Compound & Symmetry & Case & Method & Remark & Result \\
\hline
ordered Hf0.5Zr0.5S2 & P-3m1 & (0001)-plane biaxial strain: +4.5%, cell clamped out of plane & PBE+D3(BJ) & - & strain energy 41.64 meV/atom; avg. in-plane stress (+ = tension) 6.368 GPa \\
In2Al4P3As3 & Cm & - & r2SCAN & doubtful & electron band mass 0.33 m0 \\